Simulation summary

compound	symmetry	functional	average volume per atom [Å³ per atom]
Al3GaTe2Se2	P3m1	PBE+D3(BJ)	27.4
Al3Sc3Y2N8	Pmm2	r²SCAN	11.2